When the asymmetric 46.4° grain boundary (12 -11 5)/(16 -3 -5) (Σ29) in fcc Cu is calculated with LAK + Landauer transport (remark: the same calculation in r2SCAN missed its lab check), the specific resistance is 0.185 fΩ m², the mean electron reflection probability (incident from the (12 -11 5) grain) is 17.8 %, the mean electron reflection probability (incident from the (16 -3 -5) grain) is 17.0 % and the Landauer conductance per area is 0.9403 ×10¹⁵ S/m².

We ran r2SCAN + Landauer transport on the hcp Ru(0001) / 2 atomic planes of hcp Ti(0001) / hcp Ru(0001) junction (listed from the bottom up, matched at 16:13:16 surface cells, strained by up to 1.5%, each crystal's close-packed rows turned from the last one's by 14° then 14°) (remark: this method missed its lab check on sharp joins of pure metals; an idealized interface; a layer is distorted or partly rebuilt) and found that its specific resistance is 1.07 fΩ m², its mean electron reflection probability is 64.2 % and its Landauer conductance per area is 0.6022 ×10¹⁵ S/m².

When the Σ65 (740)[001] symmetric tilt grain boundary in fcc Al is calculated with r2SCAN + Landauer transport (remark: this method missed its lab check), the specific resistance is 0.403 fΩ m², the mean electron reflection probability is 36.0 % and the Landauer conductance per area is 0.8944 ×10¹⁵ S/m².

When the asymmetric 22.6° grain boundary (13 -11 3)/(7 13 -9) (Σ13) in L12 Al3Sc is calculated with LAK + Landauer transport (remark: the same calculation in r2SCAN missed its lab check on pure metals' clean boundaries; a form of nearly equal energy has another resistance), the specific resistance is 1.54 fΩ m², the mean electron reflection probability (incident from the (13 -11 3) grain) is 46.9 %, the mean electron reflection probability (incident from the (7 13 -9) grain) is 45.8 % and the Landauer conductance per area is 0.3006 ×10¹⁵ S/m².

When the Σ49 (9-14)[11-2] symmetric tilt grain boundary in bcc Nb is calculated with PBEsol + Landauer transport (remark: the same calculation in r2SCAN missed its lab check; a lower structure may exist), the specific resistance is 0.753 fΩ m², the mean electron reflection probability is 59.2 % and the Landauer conductance per area is 0.7854 ×10¹⁵ S/m².

We ran PBEsol + Landauer transport on the Σ65 (11 3 0)[001] symmetric tilt grain boundary in bcc W (remark: the same calculation in r2SCAN missed its lab check) and found that its specific resistance is 0.874 fΩ m², its mean electron reflection probability is 45.4 % and its Landauer conductance per area is 0.5202 ×10¹⁵ S/m².

We ran PBEsol + Landauer transport on the (336̄1)[11̄00] symmetric tilt GB in hcp Ru (remark: the same calculation in r2SCAN missed its lab check) and found that its specific resistance is 0.339 fΩ m², its mean electron reflection probability is 33.5 % and its Landauer conductance per area is 0.9892 ×10¹⁵ S/m².

When the contact between the (111) face of face-centered cubic iridium and the (001) face of CoSi in the B20 structure (lower crystal first, 15:5 ratio of surface cells, max. strain 1%, 3° between close-packed directions of adjacent crystals) is calculated with r2SCAN + Landauer transport (remark: this method missed its lab check on sharp joins of pure metals; an idealized interface; sensitive to the cell, as the crystal has few channels), the specific resistance is 22.4 fΩ m², the mean electron reflection probability (incident from the lower Ir) is 98.3 %, the mean electron reflection probability (incident from the upper CoSi) is 49.3 % and the Landauer conductance per area is 0.03299 ×10¹⁵ S/m².